DFT results

crystal	space group	case	theory	remark	result
Au2SnSTe2	P3m1	-	HSE06	-	wavenumber of the lowest-lying optical phonon at the Brillouin zone centre (negative if imaginary) -113.8 1/cm
BaCaSbF	P4/nmm	-	SevenNet-l3i5+D3(BJ) (machine-learned potential)	doubtful: it relaxed to a cell whose proportions differ from the given one's by over 8%	wavenumber of the lowest-lying optical phonon at the Brillouin zone centre (negative if imaginary) 30.31 1/cm
Pd2PtCu	P4/mmm	fixed Pd2PtAu cell	GGA-PBEsol	-	wavenumber of the lowest-lying optical phonon at the Brillouin zone centre (negative if imaginary) 80.31 1/cm
ScIn2AlN4	P2/m	-	GGA-PBEsol	-	wavenumber of the lowest-lying optical phonon at the Brillouin zone centre (negative if imaginary) 123.6 1/cm; mean clamped-ion dielectric constant 8.596; polarization-averaged long-wavelength refractive index 2.932
Rb2AgBr3Cl	Amm2	-	HSE06	-	wavenumber of the lowest-lying optical phonon at the Brillouin zone centre (negative if imaginary) 45.47 1/cm
CsNbCl6 (cesium hexachloroniobate(V))	R-3	at 6 gigapascals	HSE06	-	wavenumber of the lowest-lying optical phonon at the Brillouin zone centre (negative if imaginary) 73.42 1/cm
Cu4P	I4/m	-	r²SCAN	-	wavenumber of the lowest-lying optical phonon at the Brillouin zone centre (negative if imaginary) 22.13 1/cm
CoPdNi2	R3m	-1.2% biaxial strain in the (0001) plane	PET-OMat-S (machine-learned potential)	-	wavenumber of the lowest-lying optical phonon at the Brillouin zone centre (negative if imaginary) 74.41 1/cm
MgBe2P2	P-3m1	on the lattice of MgBe2As2	GGA-PBEsol	-	wavenumber of the lowest-lying optical phonon at the Brillouin zone centre (negative if imaginary) 146.0 1/cm
NaAlSbH	P63mc	-	PET-OMat-S (machine-learned potential)	-	wavenumber of the lowest-lying optical phonon at the Brillouin zone centre (negative if imaginary) 40.25 1/cm
SnWMoS6	Cm	-	rVV10	-	wavenumber of the lowest-lying optical phonon at the Brillouin zone centre (negative if imaginary) 37.98 1/cm
In3As2Sb	P63mc	-	GGA-PBEsol	metallic, and in good metals electrons carry most of the heat; the lattice part leaves out scattering by electrons, so may be too high	wavenumber of the lowest-lying optical phonon at the Brillouin zone centre (negative if imaginary) 23.11 1/cm; lattice thermal conductivity (κxx + κyy + κzz)/3 at 300 K 8.686 W m-1 K-1; in-plane (⊥ c) lattice thermal conductivity at 300 K 9.365 W m-1 K-1; phonon thermal conductivity along the c-axis at 300 K 7.328 W m-1 K-1; average κL at 300 K (isotopically pure) 8.707 W m-1 K-1